First-principles data

Within HSE06, a (100)-oriented CdTl2GeS4 surface in I-42m, No. 121 (3.8 Å thick film) is found to have a valence band maximum below the vacuum level of 6.17 eV.
Within PBEsol, a (001)-oriented MgSi2O5 surface in Cmcm, No. 63 (14.4 Å thick film) is found to have a valence band maximum below the vacuum level of 7.35 eV.